{"formula": "diamond cubic silicon", "case": "B_{Si}–Ni_{i} center, net magnetization 1 μB (q = 0), 0 μB (q = -1)", "xc": "HISS + one-dimensional multiphonon theory with HSE06 coupling", "remark": "from an extrapolated curve; other routes probably dominate; such values missed their lab check badly, and real capture can be far faster", "direct multiphonon capture cross-section at 300 K (hole capture at charge -1) [cm²]": 5.3e-22}
{"formula": "e + CoBr(CO) → CO + CoBr+ + 2e (dissociative ionization, gas phase)", "xc": "PBE0-D3(BJ)//ωB97X-D3(BJ)", "remark": "not checked against measurements", "thermochemical threshold energy at 0 K [eV]": 10.36}
{"formula": "gas-phase reaction Ta(NtBu)(NEt2)3 → Ta(NtBu)H(NEt2)2 + EtN=CHMe", "xc": "r2SCAN-D4//PBE0-D3(BJ)", "remark": "not checked against measurements", "reaction enthalpy at 298 K [kJ/mol]": 163.8}
{"formula": "MoF6* → MoF5* + F* on Mo(110) precovered with 5.3 H/nm²", "case": "surface cell area 1.12 nm²", "xc": "harmonic transition-state theory on rev-vdW-DF2", "remark": "this method missed its lab check on clean surfaces' barriers; any barrier to entering the layer is left out; DFT didn't follow the whole path; the saddle is mainly another motion than the bond's breaking; may be too fast, as any rise to the separated fragments isn't counted; further bonds break past the saddle", "log10 of the reaction probability per collision from the gas (300 °C, if the layer doesn't block it)": 0.0}